HSE06 on r2SCAN geometries gives an O atom (bonded to 1 In and 2 Zn at 1.84 to 2.07 Å) in reduced-density amorphous InGaZnO$_4$ (ρ = 4.75 g cm⁻³) (defect-free quenched configuration #3) (remark: such values missed their lab check; a learned potential made the glass) a quadrupole coupling C_Q of ¹⁷O of 4.87 MHz.